- Ta2MoN3 [P-62m]: PBEsol density of states within about 0.4 eV of the Fermi level 0.551 states/eV per atom
- Ir2MnTa [P4/mmm], Fe substitutional on Ir, site fraction 1/16: PBEsol (remark: doubtful: it relaxed to a cell whose proportions differ from the given one's by over 8%) density of states within about 0.4 eV of the Fermi level 0.779 states/eV per atom, spin polarisation near the Fermi level -23.44 %, net spin moment of the cell 13.37 μB, largest spin moment on one atom 2.214 μB
- Pd3MgCa2Sb4 [P-4m2], neutral native Sb interstitial, 30-atom simulation cell, with respect to the elemental phases: GAM (remark: doubtful: it includes the strain energy of another functional's geometry) formation energy 2.00 eV
- Sc8Te(10-10) [P-62m], d_slab = 21.7 Å: vdW-DF2 work function 3.59 eV